vanadium aluminum carbide (space group P63/mmc), Mg_Al; DFT (r2SCAN); Mg magnetic moment 0 μB; relaxation volume 4.0 Å3; shortest magnesium-vanadium distance 2.76 angstrom; shortest magnesium-aluminum distance 2.88 angstrom
hafnium (space group P63/mmc), Mg_Hf; DFT (r2SCAN); Mg magnetic moment 0 μB; relaxation volume -1.6 Å3; shortest magnesium-hafnium distance 3.13 angstrom